| Formula | Symmetry | Case | Theory | Remark | Surface energy [J/m2] |
|---|---|---|---|---|---|
| (11-20) ilmenite NaSbO3 surface | R-3, rhombohedral | 8.0 Å thin film | DFT (PBEsol) | - | 1.1 |
| (100) FeNi2 surface | I4/mmm, tetragonal | 6.3 Å thin film | PET-OMat-S (machine-learned potential) | - | 2.4 |
| (100) Zr3Ga2 surface | P4/mbm, tetragonal | 7.3 Å thin film | PET-OMAD-S (machine-learned potential) | - | 2.0 |
| murashkoite (FeP) | - | (100)-oriented surface, 7.6 Å thin film | PET-OMat-S (machine-learned potential) | not the ground state | 2.3 |
| (100) PtIrSi2 surface | Pmn21, orthorhombic | 3.5 Å thin film | revPBE | doubtful: it includes the strain energy of another functional's geometry | 1.5 |
| WSiC2 | R3m | (11-20) surface, 9.3 Å film | rev-vdW-DF2 | doubtful: it includes the strain energy of another functional's geometry | 2.3 |
| (11-20) TiW2 surface | P-3m1, trigonal | 6.7 Å thin film | EAM (force field) | - | 2.1 |
| bridgmanite (MgSiO3) | - | (001)-oriented surface, 9.5 Å thin film | rigid-ion Morse (force field) | - | 1.9 |